Computed values

1. TaN (space group P-62m, hexagonal), V_Ta–B complex, minimum-energy V_Ta site, B neighbors: 2 N: r²SCAN (remark: not checked against measurements; includes the vacancy's move to another kind of site) binding energy of interstitial B to the vacancy (positive if they attract, without zero-point energy) 2.31 eV, binding energy of interstitial B to the vacancy (positive if they attract, with zero-point energy) 2.33 eV
2. Si-O bond-breaking step in wet etching of SiO2 (modeled by the Si(OSiH3)(OH)2-OSiH3 cluster) by liquid water, model with 6 extra explicit waters, reacting associatively in pure water: PBE0-D3(BJ)/SMD//B3LYP-D4 (remark: this method missed its lab check; the change with temperature is unreliable) log10 of the Eyring rate per bond in s⁻¹ (80 °C, in pure water) 0.2, log10 of the Eyring rate per bond in s⁻¹ (160 °C, in pure water) 0.5
3. ZrSiO4 (space group I41/amd, tetragonal), V_Si, total magnetic moment 0 μB for q = -2 and 1 μB for q = -3, metastable configuration at q = -2: HISS (remark: one charge is never the lowest (negative U); a lower electronic state was found; such values missed their lab check) relaxation energy (charge -2, from the geometry of charge -3) 3.05 eV, relaxation energy (charge -3, from the geometry of charge -2) 4.99 eV
4. reaction AlH(CH3)2* → AlH(CH3)* + CH3* on Al-terminated γ-TiAl(110) precovered with 17.5 Al per nm², A = 1.37 nm²: harmonic transition-state theory on optB88-vdW//rev-vdW-DF2 (remark: the same calculation in rev-vdW-DF2 missed its lab check on clean surfaces' barriers; an adsorbed state may be short-lived; the barrier may be far too high, as the top wasn't joined to the reactant; no saddle, as the path falls straight to the products) log10 of the forward rate constant in s⁻¹ (200 °C) 6.8, log10 of the forward rate constant in s⁻¹ (300 °C) 7.8, log10 of the forward rate constant in s⁻¹ (400 °C) 8.4
5. a free-standing (001) film of 6 cation layers cut from polar orthorhombic (Pca21) ZrO2, polar axis c, 1×2 cell, with 2 × (OH⁻ added on the positive face and H⁺ added on the negative face), doped with 1 Ta for Zr and 1 N for O per 53 Å² cell, dopants in the outermost cation layer at the polarization's positive face: LDA on r²SCAN+rVV10 geometries (remark: not checked against measurements; includes a lasting rearrangement of the host; sensitive to the arrangement of H) change on doping in the vacuum-level step (polarization's positive face minus polarization's negative face) -0.15 eV
6. a single N adatom on bare NiSi(010), in the setting Pnma, whose b is the shortest axis: rev-vdW-DF2 (remark: not checked against measurements; the thin slab distorts; the surface is metastable, as it has a lower form) adsorption energy from the free atom (negative if bound) -6.173 eV
7. free-standing HfO2 slab (parent phase: polar orthorhombic Pca21, orientation: (101), cation layers: 8), polar c axis, -1.5% in-plane biaxial strain, 1 OH⁻ on the P+ face and 1 H⁺ on the P− face per 35 Å²: one-shot HSE06 on r²SCAN+rVV10 orbitals and geometries (remark: not checked against measurements; the bare film is only metastable) energy change from the bare film (per pair of charges put on the faces, taking up H2O, negative if favorable) -3.424 eV
8. a-SiOₓ (x = 1.75, Si40O70 model), one He atom, at one cell's bottleneck, in a ring of 8 Si and 7 O atoms, centred 2.25 Å from the nearest atom of the undisturbed glass, closest contact He to O 2.35 Å: r²SCAN on r²SCAN+rVV10 geometries (remark: not checked against measurements; the glass is a bond-switching model) barrier to permeation (highest point of the easiest path through the glass, relative to the free gas) 0.27 eV, barrier to diffusion (highest point of the easiest path through the glass, relative to the lowest site) 0.27 eV
9. MoSi2 (space group I4/mmm), Sc on Si's site: r²SCAN (remark: not checked against measurements; may not be converged with the cell's size) solution energy (against bulk Sc and bulk Si) 1.09 eV
10. amorphous InZnO_x (In/Zn = 2/1), O atom (bonded to 2 In and 2 Zn; 2.72 Å from the defect) at interstitial H (charge -1; as H on metal; nearest metals Zn at 1.7 Å, In at 1.9 Å, In at 2.7 Å, In at 3.1 Å and In at 3.2 Å): HSE06 on r²SCAN geometries (remark: such values missed their lab check; a learned potential made the glass; usually not the lowest form at this charge) quadrupole coupling C_Q of ¹⁷O -3.07 MHz
11. •Si≡(Ge,O,Si) dangling bond near the interface of the HfO2/SiO2/Si0.5Ge0.5(001) stack with the Si0.5Ge0.5 strained to Si, 0.7 Å into the Si0.5Ge0.5 from interface 1, the upper (001) face of Si0.5Ge0.5 against SiO2, total charge +1, reaction: Si-H → bare Si + H in a nearby bond: r²SCAN (remark: one path at one site in one model; the same calculation in HSE06 missed its lab check) reverse barrier 0.79 eV
12. the aqueous cleavage of the Ti-O bond of Ti(OH)3-OSi(OH)3 (a cluster model of a silicate of Ti) by HF with H3O⁺, 3 further explicit waters, etchant at 1 mol/L, its parts already together, a path on which the metal first binds the new group: ωB97M-V/C-PCM//B3LYP-D4 (remark: this method missed its lab check; the metal has fewer neighbors than in many solids, so may react far more easily than its film; the metal may hold too few waters; ωB97M-V's barriers on metals are below measured ones; forms with a further bridge, which can be much lower, were left out) Gibbs energy barrier at 25 °C (largest rise from the reactants or any minimum reached first) 48.3 kJ/mol, log10 of the Eyring rate per bond in s⁻¹ (25 °C, 1 mol/L of preassociated etchant) 4.3